{"formula": "PdTcO5", "sg": "P1", "xc": "r2SCAN+rVV10 shifted to the HSE06 gap", "refractive index at long wavelengths": 2.43, "electronic permittivity": 5.90, "refractive index at 589 nm": 3.00, "birefringence at long wavelengths": 0.921, "birefringence at 589 nm": 1.995, "onset of direct absorption at 1 per μm [eV]": 2.29}
{"formula": "K3Cu2O4", "sg": "Cmcm, #63", "xc": "r2SCAN shifted to the HSE06 gap", "refractive index at long wavelengths": 1.90, "electronic permittivity": 3.60, "refractive index at 589 nm": 2.09, "birefringence at long wavelengths": 0.403, "birefringence at 589 nm": 0.759, "onset of direct absorption at 1 per μm [eV]": 2.19}
{"formula": "ordered WSe0.5S1.5", "sg": "P-6m2, #187", "xc": "r2SCAN+rVV10 shifted to the HSE06 gap", "refractive index at long wavelengths": 3.37, "electronic permittivity": 11.3, "refractive index at 589 nm": 4.20, "birefringence at long wavelengths": 0.706, "birefringence at 589 nm": 1.570, "onset of direct absorption at 1 per μm [eV]": 2.08}
{"formula": "beta-LiZnPO4·H2O", "xc": "r2SCAN shifted to the HSE06 gap", "refractive index at long wavelengths": 1.56, "electronic permittivity": 2.45, "refractive index at 589 nm": 1.58, "birefringence at long wavelengths": 0.003, "birefringence at 589 nm": 0.003, "Abbe number": 76}
{"formula": "Rb3AgBe2F8", "sg": "P-3m1, #164", "xc": "r2SCAN shifted to the HSE06 gap", "refractive index at long wavelengths": 1.44, "electronic permittivity": 2.08, "refractive index at 589 nm": 1.45, "birefringence at long wavelengths": 0.003, "birefringence at 589 nm": 0.003, "Abbe number": 100}
{"formula": "(VO)2F4·3H2O", "sg": "C2/c", "xc": "r2SCAN+U+rVV10 shifted to the HSE06 gap", "refractive index at long wavelengths": 1.64, "electronic permittivity": 2.70, "refractive index at 589 nm": 1.66, "birefringence at long wavelengths": 0.221, "birefringence at 589 nm": 0.237, "Abbe number": 46}
{"formula": "CuF2", "sg": "Pbcn, #60", "xc": "r2SCAN shifted to the HSE06 gap", "refractive index at long wavelengths": 1.62, "electronic permittivity": 2.62, "refractive index at 589 nm": 1.64, "birefringence at long wavelengths": 0.119, "birefringence at 589 nm": 0.130, "Abbe number": 34}
{"formula": "LiIn3As2Se2", "sg": "P-4m2, #115", "xc": "r2SCAN+rVV10 shifted to the HSE06 gap", "refractive index at long wavelengths": 2.86, "electronic permittivity": 8.18, "refractive index at 589 nm": 3.18, "birefringence at long wavelengths": 0.043, "birefringence at 589 nm": 0.063, "onset of direct absorption at 1 per μm [eV]": 1.22}
{"formula": "Cu2FeSiS4", "sg": "I-42m, #121", "xc": "r2SCAN shifted to the HSE06 gap", "refractive index at long wavelengths": 2.54, "electronic permittivity": 6.46, "refractive index at 589 nm": 2.73, "birefringence at long wavelengths": 0.070, "birefringence at 589 nm": 0.097, "onset of direct absorption at 1 per μm [eV]": 2.77}
{"formula": "ordered AlSI0.5Cl0.5", "sg": "Cm, #8", "xc": "r2SCAN+rVV10 shifted to the HSE06 gap", "refractive index at long wavelengths": 1.98, "electronic permittivity": 3.90, "refractive index at 589 nm": 2.03, "birefringence at long wavelengths": 0.121, "birefringence at 589 nm": 0.133, "Abbe number": 26}
{"formula": "K2CmF7", "sg": "C2/c, #15", "xc": "r2SCAN shifted to the HSE06 gap", "refractive index at long wavelengths": 2.43, "electronic permittivity": 5.88, "refractive index at 589 nm": 1.28, "birefringence at long wavelengths": 0.200, "birefringence at 589 nm": 0.528, "onset of direct absorption at 1 per μm [eV]": 1.01}
{"formula": "KSrTbWO6", "sg": "F-43m, #216", "xc": "r2SCAN shifted to the HSE06 gap", "remark": "4f levels left out", "refractive index at long wavelengths": 2.03, "electronic permittivity": 4.11, "refractive index at 589 nm": 2.09, "Abbe number": 24, "onset of direct absorption at 1 per μm [eV]": 4.47, "calculated onset above band gap [eV]": 0.52}
{"formula": "C11H9N5OS", "sg": "P-1", "xc": "r2SCAN+rVV10 shifted to the HSE06 gap", "refractive index at long wavelengths": 1.83, "electronic permittivity": 3.34, "refractive index at 589 nm": 1.88, "birefringence at long wavelengths": 0.342, "birefringence at 589 nm": 0.394, "Abbe number": 20}
{"formula": "K2MnCl6", "sg": "Fm-3m, #225", "xc": "r2SCAN+U shifted to the HSE06 gap", "refractive index at long wavelengths": 1.97, "electronic permittivity": 3.87, "refractive index at 589 nm": 2.20, "onset of direct absorption at 1 per μm [eV]": 2.44, "calculated onset above band gap [eV]": 0.44, "onset of direct absorption at 10 per μm [eV]": 2.69}
{"formula": "NASICON-type AgSn2(PO4)3", "xc": "r2SCAN shifted to the HSE06 gap", "refractive index at long wavelengths": 1.64, "electronic permittivity": 2.68, "refractive index at 589 nm": 1.65, "birefringence at long wavelengths": 0.018, "birefringence at 589 nm": 0.019, "Abbe number": 65}
{"formula": "NaBiCu2F8", "sg": "I422", "xc": "r2SCAN shifted to the HSE06 gap", "refractive index at long wavelengths": 1.59, "electronic permittivity": 2.53, "refractive index at 589 nm": 1.61, "birefringence at long wavelengths": 0.033, "birefringence at 589 nm": 0.037, "Abbe number": 53}